First-principles data

Formula & System & Theory & Remark & Result \\
\hline
P-6m2 InSe(0001) on P-3m1 La2O3(0001) & - & r²SCAN+rVV10 & - & work of separation 0.41 J/m²; shortest nearest-neighbour distance across the interface 3.41 Å; dipole potential step across the interface -0.17 eV \\
Bi$_{2}$Ir$_{2}$O$_{7}$(111) [Fd-3m]/YOF(0001) [R-3m] junction & - & r²SCAN+rVV10 & - & shortest nearest-neighbour distance across the interface 2.13 Å; dipole potential step across the interface 0.05 eV \\
In$_{0.125}$Al$_{0.4375}$Ga$_{0.4375}$N–GaN heterointerface, pseudomorphic on GaN(0001) & - & HSE06 + spin-orbit coupling & this method failed a lab check: barrier for holes & band offset VBM(first layer) − VBM(second layer) -0.214 eV \\
SiTe$_{2}$(0001) [P-3m1]/PtS$_{2}$(0001) [P-3m1] junction & - & r²SCAN+rVV10 & this method failed a lab check: work of separation & work of separation 0.29 J/m² \\
interstitial F at the TiN(111)/4H-SiC(0001) interface & 3.05×10¹⁴ atoms/cm² & r2SCAN meta-GGA & the cell has a built-in field; an idealized interface; this method failed its lab check on Si and Ge & n-type SBH 2.16 eV; SBH for holes 0.44 eV \\
P-1 In4Sn3O12(001) on R-3m Sr2NBr(0001) & - & r²SCAN+rVV10 & - & work of separation 0.71 J/m²; shortest nearest-neighbour distance across the interface 2.58 Å; dipole potential step across the interface -0.04 eV \\
a-HfSiO$_{4}$ with a crystalline TiC overlayer, with 2 interfacial O atoms per nm² & - & r2SCAN meta-GGA & a learned potential made the glass; this method failed its lab check & effective work function 3.943 eV \\
Cu$_{2}$ZnGeTe$_{4}$(001) [I-4] on top of MgO(100) [Fm-3m] & - & r²SCAN+rVV10 with HSE06 band edges & - & band offset VBM(film) − VBM(substrate) 1.90 eV; band offset CBM(film) − CBM(substrate) -4.40 eV \\
Ba$_{3}$As$_{2}$O$_{8}$(0001) [R-3m] contacted by WN(0001) [P-6m2] & - & r²SCAN+rVV10 with HSE06 band edges & this method failed a lab check: a barrier's change between two metals on one substrate & n-type Schottky barrier height 0.25 eV; p-type Schottky barrier height 6.02 eV \\
interface between Cr(110) and Sn-terminated CaSnO$_{3}$(010) & - & r²SCAN+rVV10 & the interface didn't stay intact & interface distance d$_{int}$ 1.26 Å \\
Gd$_{2}$BiO$_{2}$(101) [I4/mmm]/Bi$_{4}$Se$_{3}$(0001) [R-3m] junction & - & r²SCAN+rVV10 & - & work of separation 0.71 J/m²; shortest nearest-neighbour distance across the interface 2.94 Å; Φ(film) − Φ(substrate) -2.89 eV \\
Bi$_{12}$SiO$_{20}$(110) [I23]/Si(111) [Fd-3m] junction & - & r²SCAN+rVV10 & - & shortest nearest-neighbour distance across the interface 1.62 Å \\